Computed values

Ga3 In1 Mg4 Zn8 (No. 2) was studied in HSE06 hybrid DFT, where its DOS within ~0.4 eV of EF equals 0.296 states/eV per atom and its mixing energy relative to Zn2GaMg and Zn2InMg in the C2/m structure equals 5.486 meV/atom.